Simulation summary

SrMg2Zn3 [Cmmm] by r2SCAN => magnetic moment 0.00 μ_B/atom
Nd4Mg3Co2 [P2/m] by r2SCAN (remark: 4f moments left out; the magnetic order is undecided) => magnetic moment 0.00 μ_B/atom
tetragonal Al1 Cu1 Hg2 Se4 [No. 121] by r2SCAN+rVV10 => magnetic moment 0.00 μ_B/atom
tetragonal Cr8 Fe3 Mg1 O16 [No. 115] by r2SCANh (remark: the magnetic order is undecided) => magnetic moment 0.00 μ_B/atom
Pb2SnO4 [P42/mbc] by HSE06 => magnetic moment 0.00 μ_B/atom
hexagonal Rh1 Sn1 Th1 [No. 189] by r2SCAN => magnetic moment 0.00 μ_B/atom
cubic O6 Pr3 Tl1 [No. 206] by r2SCAN (remark: 4f moments left out) => magnetic moment 0.00 μ_B/atom
AgSbSiO5 [C2/c] by r2SCAN0 => magnetic moment 0.00 μ_B/atom
chalcopyrite zinc tin arsenide [No. 122] by HSE06+D3 => magnetic moment 0.00 μ_B/atom
tetragonal Ba1 Cl4 Zn1 [No. 88] by r2SCAN+rVV10 => magnetic moment 0.00 μ_B/atom
tetragonal Li1 Na1 S1 [No. 129] by r2SCAN => magnetic moment 0.00 μ_B/atom
Ca3SbN [Pm-3m] by r2SCAN+rVV10 => magnetic moment 0.00 μ_B/atom